Calculated properties

At the PBEsol+SOC level, PtRhCo₈ in P4/m (remark: doubtful: it includes the strain energy of another functional's geometry) shows an excess enthalpy over a mechanical mixture of I4/m Co₄Pt and I4/m Co₄Rh of 1.354 meV atom⁻¹.